Computed values

| Formula | Symmetry | Method | Result |
|---|---|---|---|
| C9H4CoN2O4 | No. 14 | r2SCAN+rVV10 | me* 22.00 mₑ |
| ScAuZn11 | No. 12 | r2SCAN | ΔHf -0.2 eV atom⁻¹ |